Simulation summary

DFT-LDA gives the (110) surface of CoNiCu3Al5 (P4mm) (4.1 Å film) a theoretical band-gap energy of 0.00 eV.